Calculated properties

| Formula | Case | Theory | Remark | Most negative segregation energy among the sites, from the most stable site in bulk W (negative = attractive) [eV] |
|---|---|---|---|---|
| H at the Σ3 (112)[1-10] symmetric tilt grain boundary (coherent twin) in bcc W | 1.36 solute atoms per nm² | RPBE | the same calculation in r2SCAN missed its lab check | -0.61 |